DFT results

Q: What does r2SCAN meta-GGA give for Al5Sb3O3 (space group No. 25)?
A: The lowest optical phonon at the zone centre (negative if imaginary) is -111.2 cm⁻¹.

Measurements on HfO2 (monoclinic, P21/c) find a band gap of 6.0 eV (approximate).
Q: What does sX-LDA give for t-HfO2?
A: The calculated band gap is 5.95 eV.

Q: What does r²SCAN+rVV10+SOC give for Pt2Zn5Au (space group No. 139)?
A: The density of states within about 0.4 eV of the Fermi level is 0.261 states/eV per atom.

Q: What does r2SCAN meta-GGA give for ZrCuZn2 (space group No. 216) (at the lattice parameters of ZrAuZn2)?
A: The electrons' mean free path at 300 K is 4.524 nm.